Ru(Me-amd)(CO) adsorbed on Ru(0001), Me-amd: N,N'-dimethylacetamidinate by rev-vdW-DF2 → intramolecular Ru–C bond length of the adsorbed species 2.01 Å, intramolecular C–O bond length of the adsorbed species 1.19 Å